Calculated properties

formula, symmetry, system, functional, remark, lowest optical phonon frequency at Γ (imaginary shown as negative) [cm-1]
trigonal K3ClBr2, P-3m1, -, PBEsol, -, 56.40
rhombohedral SrBaS2O8, R-3, under an applied pressure of 15 GPa, PET-MAD-S 1.6+D3(BJ) (machine-learned potential), -, -80.31
hexagonal CdRbCl3, P63/mmc, -1.5% equibiaxial strain in (10-10), HSE06, -, -26.03
wolframite WNiO4, -, -1% equibiaxial strain in (001), r2SCAN, not the ground state, 97.33
C54 TiGe2, Fddd, uniaxial [001] strain of -1.5%, HSE06, -, 94.66
tetragonal InCaN, P4/nmm, fixed SrInN cell, r2SCAN, -, 78.01
trigonal WSi5C6, P3m1, -, GFN1-xTB (tight binding), -, 67.08
NaAgIn2S4, I-4, on the lattice of NaAgGa2S4, HSE06, -, 15.55
open-framework Si (Si24), Cmcm, -, SevenNet-l3i5 (machine-learned potential), -, 57.65
orthorhombic Ba4SiGeO8, Pmn21, under an applied pressure of 8 GPa, HSE06, -, 54.79
trigonal Sn2CaTe3, P-3m1, -, PBEsol, -, 54.10
tetragonal Ti5S4, I4/m, -, r2SCAN, -, 134.7